| Formula | Case | Functional | Remark | Result |
|---|---|---|---|---|
| hydroxylated α-cristobalite SiO2(101) (single silanols, 4.9 OH/nm²) | Hf atom (in C9H17HfN2O3; bonded to 2 N and C, and to 2 O of the surface) of the adsorbed product of the step O-Hf(C5H5)(NMe2)2* + O3 → O-Hf(NMe2)2(C5H5O3)* (earlier: HfCp(NMe2)3 binds at O-H and loses NMe2 as HNMe2), coverage 0.61 per nm² | HSE06 ΔSCF on r2SCAN+rVV10 geometries | its lab check passed, but had no case like this; its calibration, in a metal, may not carry over; the product may have lower forms; less sure for a transition metal in a compound | binding energy E_b of the hafnium 4f7/2 level with respect to the vacuum level of the surface without adsorbates (calibrated to one measured line) 21.46 eV |
| Mo(110)-(2×1) with 0.5 ML of O in threefold hollow sites | Hf atom (in C9H17HfN2; bonded to 2 N and 5 C, and to 2 O of the surface) of reacted HfCp(NMe2)3 (split into C9H17HfN2 (on Mo and O) and C2H6N (on Mo)), coverage 0.89 per nm² | PBEsol ΔSCF on r2SCAN+rVV10 geometries | its lab check passed, but had no case like this; its calibration, in a metal, may not carry over; other products may be lower; less sure for a transition metal in a compound | hafnium 4f7/2 electron binding energy below the Fermi level after calibration against a single experimental peak 15.72 eV |
| fluorinated monoclinic HfO2(-111), with 18.3 F per nm² | surface Hf atom (bonded to 5 F and 4 O; 2.1 Å below the surface's top heavy atom; one of 3 alike) | PBEsol ΔSCF on r2SCAN+rVV10 geometries | its lab check passed, but had no case like this; the surface is metastable, as it has a lower form; its calibration, in a metal, may not carry over; less sure for a transition metal in a compound | binding energy E_b of the hafnium 4f7/2 level with respect to the vacuum level on a scale anchored to one measured peak 24.58 eV |
| InGaZnO4 (amorphous, 6.9 surface OH per nm²) | Hf atom (bonded to 4 N, and to O of the surface) of intact adsorbed Hf(NMe2)4, coverage 0.86 per nm² | HSE06 ΔSCF on r2SCAN+rVV10 geometries | its lab check passed, but had no case like this; one small patch, and a learned potential made the glass; the surface is metastable, as it has a lower form; its calibration, in a metal, may not carry over; less sure for a transition metal in a compound | binding energy E_b of the hafnium 4f7/2 level with respect to the vacuum level of the surface without adsorbates (calibrated to one measured line) 20.26 eV |